First-principles data

hexagonal ZnGeN2 (space group P-6m2) was studied in PET-MAD-S 1.6 (machine-learned potential) (remark: doubtful: it includes the strain energy of another functional's geometry), where its ΔHf equals 0.62 eV atom⁻¹.